[DFT-PBEsol] orthorhombic AlFe₆Si₅(0 0 1) slab (No. 71), 17.5 Å film: average DOS within approximately ±0.2 eV of the Fermi level = 0.601 states/eV per atom